TiIrZnAl in F-43m
functional: r²SCAN
remark: signs depend on the cell's orientation
piezoelectric stress constant (e14): 0.57 C m⁻²

rhabdophane-type LaPO4
functional: r²SCAN
remark: signs depend on the cell's orientation
piezoelectric stress constant (e14): -0.01 C m⁻²

Al9Si2O16(BO3) in Cm
functional: r²SCAN
remark: signs depend on the cell's orientation
piezoelectric stress constant (e11): -0.53 C m⁻²
piezoelectric stress constant (e12): 0.19 C m⁻²
piezoelectric stress constant (e13): -0.12 C m⁻²
piezoelectric stress constant (e15): -0.25 C m⁻²
piezoelectric stress constant (e24): -0.06 C m⁻²
piezoelectric stress constant (e26): -0.02 C m⁻²

Sr6Y2Al4O15 in C2
functional: r²SCAN
remark: signs depend on the cell's orientation
piezoelectric stress constant (e34): 0.08 C m⁻²
piezoelectric stress constant (e36): 0.10 C m⁻²

BaAu2GeSeS3 in P1
functional: r2SCAN+rVV10 and r2SCAN
remark: signs depend on the cell's orientation
piezoelectric stress constant (e31): -0.05 C m⁻²
piezoelectric stress constant (e32): 0.04 C m⁻²
piezoelectric stress constant (e33): 0.01 C m⁻²
piezoelectric stress constant (e34): 0.00 C m⁻²
piezoelectric stress constant (e35): -0.16 C m⁻²
piezoelectric stress constant (e36): 0.00 C m⁻²

β-SeO2
functional: r2SCAN+rVV10 and r2SCAN
remark: signs depend on the cell's orientation
piezoelectric stress constant (e15): 0.85 C m⁻²
piezoelectric stress constant (e24): 0.25 C m⁻²
piezoelectric stress constant (e31): 0.53 C m⁻²
piezoelectric stress constant (e32): 0.14 C m⁻²
piezoelectric stress constant (e33): 0.83 C m⁻²

CdZnTe2 in R3m
functional: r2SCAN+rVV10 and r2SCAN
remark: signs depend on the cell's orientation
piezoelectric stress constant (e15): -0.02 C m⁻²
piezoelectric stress constant (e22): 0.00 C m⁻²
piezoelectric stress constant (e31): -0.02 C m⁻²
piezoelectric stress constant (e33): 0.03 C m⁻²

Al17O21N3 in P1
functional: r²SCAN
remark: signs depend on the cell's orientation
piezoelectric stress constant (e11): -0.07 C m⁻²
piezoelectric stress constant (e12): 0.03 C m⁻²
piezoelectric stress constant (e13): -0.06 C m⁻²
piezoelectric stress constant (e14): -0.01 C m⁻²
piezoelectric stress constant (e15): 0.03 C m⁻²
piezoelectric stress constant (e16): 0.02 C m⁻²

Sr2BiIn3O8 in R3m
functional: r²SCAN
remark: signs depend on the cell's orientation
piezoelectric stress constant (e15): 0.12 C m⁻²
piezoelectric stress constant (e22): -0.55 C m⁻²
piezoelectric stress constant (e31): -0.18 C m⁻²
piezoelectric stress constant (e33): -0.80 C m⁻²

CuFeAlO4 in P21
functional: r2SCAN+U and HSE06
remark: signs depend on the cell's orientation
piezoelectric stress constant (e34): 0.05 C m⁻²
piezoelectric stress constant (e36): 0.03 C m⁻²

CdSiN2 in I-42d
functional: r²SCAN
remark: signs depend on the cell's orientation
piezoelectric stress constant (e14): 0.60 C m⁻²
piezoelectric stress constant (e36): 0.50 C m⁻²

Sr2YCu2AlO7 in Ima2
functional: r2SCAN and HSE06
remark: signs depend on the cell's orientation
piezoelectric stress constant (e15): 0.17 C m⁻²
piezoelectric stress constant (e24): 0.05 C m⁻²
piezoelectric stress constant (e31): 0.25 C m⁻²
piezoelectric stress constant (e32): -0.11 C m⁻²
piezoelectric stress constant (e33): -0.59 C m⁻²

La13Gd3O24 in C2
functional: r2SCAN and HSE06
remark: signs depend on the cell's orientation
piezoelectric stress constant (e34): -0.05 C m⁻²
piezoelectric stress constant (e36): -0.01 C m⁻²

TiTaO4 in I41md
functional: PBEsol+U
remark: signs depend on the cell's orientation
piezoelectric stress constant (e15): -0.31 C m⁻²
piezoelectric stress constant (e31): -0.02 C m⁻²
piezoelectric stress constant (e33): -0.34 C m⁻²

BiInO3 in R3c
functional: r²SCAN
remark: signs depend on the cell's orientation
piezoelectric stress constant (e15): 2.18 C m⁻²
piezoelectric stress constant (e22): 1.91 C m⁻²
piezoelectric stress constant (e31): 2.75 C m⁻²
piezoelectric stress constant (e33): 2.01 C m⁻²

Ca2ThSi8O20 in I422
functional: r²SCAN
remark: signs depend on the cell's orientation
piezoelectric stress constant (e14): 0.11 C m⁻²

BaYCuCoO5 in P4mm
functional: r2SCAN+U and HSE06
remark: signs depend on the cell's orientation
piezoelectric stress constant (e15): 0.15 C m⁻²
piezoelectric stress constant (e31): 0.35 C m⁻²
piezoelectric stress constant (e33): 2.01 C m⁻²

(NH4)2VOF4 in Pna21
functional: r2SCAN+U+rVV10 and HSE06
remark: signs depend on the cell's orientation
piezoelectric stress constant (e15): 0.11 C m⁻²
piezoelectric stress constant (e24): 0.21 C m⁻²
piezoelectric stress constant (e31): 0.08 C m⁻²
piezoelectric stress constant (e32): 0.10 C m⁻²
piezoelectric stress constant (e33): 0.30 C m⁻²

AgHg2AlS4 in I-42m
functional: r²SCAN
remark: signs depend on the cell's orientation
piezoelectric stress constant (e14): -0.77 C m⁻²
piezoelectric stress constant (e36): -0.36 C m⁻²

RbNbB2O6 in Pmn21
functional: r²SCAN
remark: signs depend on the cell's orientation
piezoelectric stress constant (e15): 0.10 C m⁻²
piezoelectric stress constant (e24): -0.04 C m⁻²
piezoelectric stress constant (e31): 0.57 C m⁻²
piezoelectric stress constant (e32): 0.14 C m⁻²
piezoelectric stress constant (e33): 0.00 C m⁻²

AgBiFe2O6(O2) in P1
functional: PBEsol+U
remark: signs depend on the cell's orientation
piezoelectric stress constant (e21): -0.86 C m⁻²
piezoelectric stress constant (e22): -1.53 C m⁻²
piezoelectric stress constant (e23): -0.54 C m⁻²
piezoelectric stress constant (e24): -0.76 C m⁻²
piezoelectric stress constant (e25): -0.12 C m⁻²
piezoelectric stress constant (e26): 0.57 C m⁻²

C4H2N5O6Rb in Pc
functional: r2SCAN+rVV10 and r2SCAN
remark: signs depend on the cell's orientation
piezoelectric stress constant (e31): 0.03 C m⁻²
piezoelectric stress constant (e32): 0.12 C m⁻²
piezoelectric stress constant (e33): 0.05 C m⁻²
piezoelectric stress constant (e35): -0.03 C m⁻²

BaSr11Al4O16F4 in P422
functional: r²SCAN
remark: signs depend on the cell's orientation
piezoelectric stress constant (e14): 0.04 C m⁻²

AgZnPS4 in Pna21
functional: r²SCAN
remark: signs depend on the cell's orientation
piezoelectric stress constant (e15): -0.10 C m⁻²
piezoelectric stress constant (e24): -0.14 C m⁻²
piezoelectric stress constant (e31): -0.13 C m⁻²
piezoelectric stress constant (e32): -0.13 C m⁻²
piezoelectric stress constant (e33): 0.18 C m⁻²

CoV5O12 in P1
functional: r2SCAN+U and HSE06
remark: signs depend on the cell's orientation
piezoelectric stress constant (e21): 0.12 C m⁻²
piezoelectric stress constant (e22): 0.59 C m⁻²
piezoelectric stress constant (e23): 0.03 C m⁻²
piezoelectric stress constant (e24): -0.08 C m⁻²
piezoelectric stress constant (e25): 0.04 C m⁻²
piezoelectric stress constant (e26): 0.18 C m⁻²

ZnInAlS4 in I-4
functional: r²SCAN
remark: signs depend on the cell's orientation
piezoelectric stress constant (e14): 0.22 C m⁻²
piezoelectric stress constant (e15): 0.08 C m⁻²
piezoelectric stress constant (e31): 0.05 C m⁻²
piezoelectric stress constant (e36): 0.26 C m⁻²

half-Heusler TaFeSb
functional: r²SCAN
remark: signs depend on the cell's orientation
piezoelectric stress constant (e14): -1.58 C m⁻²

TaMnFeGe in F-43m
functional: r²SCAN
remark: signs depend on the cell's orientation
piezoelectric stress constant (e14): -0.18 C m⁻²

Hg2SnSiP4 in I-4
functional: r²SCAN
remark: signs depend on the cell's orientation
piezoelectric stress constant (e14): 0.25 C m⁻²
piezoelectric stress constant (e15): -0.07 C m⁻²
piezoelectric stress constant (e31): -0.03 C m⁻²
piezoelectric stress constant (e36): -0.20 C m⁻²

Cd3Se2S in Cc
functional: r2SCAN+rVV10 and r2SCAN
remark: signs depend on the cell's orientation
piezoelectric stress constant (e31): 0.15 C m⁻²
piezoelectric stress constant (e32): 0.15 C m⁻²
piezoelectric stress constant (e33): -0.30 C m⁻²
piezoelectric stress constant (e35): 0.00 C m⁻²

Sr6Ta2O11 in P1
functional: r²SCAN
remark: signs depend on the cell's orientation
piezoelectric stress constant (e21): 0.04 C m⁻²
piezoelectric stress constant (e22): -0.17 C m⁻²
piezoelectric stress constant (e23): 0.08 C m⁻²
piezoelectric stress constant (e24): -0.01 C m⁻²
piezoelectric stress constant (e25): -0.09 C m⁻²
piezoelectric stress constant (e26): -0.03 C m⁻²

Ag3(SO4)F in P-43m
functional: r²SCAN
remark: signs depend on the cell's orientation
piezoelectric stress constant (e14): 0.51 C m⁻²